Simulation summary

Ga8PN5As2 in Imm2, no. 44 by DFT (PBEsol) → formation energy -0.21 eV/atom
Ti2Ta2NbVC6 in Amm2 by r²SCAN+rVV10 (remark: doubtful: it includes the strain energy of another functional's geometry) → energy of mixing from TiTaNbC3 and TiTaVC3 in the I4mm structure 6.345 meV/atom